Simulation summary

[TM] rhombohedral Pt3Ag2 (space group R-3m, #166), (10-11) surface, t_film = 9.6 Å (remark: doubtful: it includes the strain energy of another functional's geometry): surface energy = 2.05 J/m²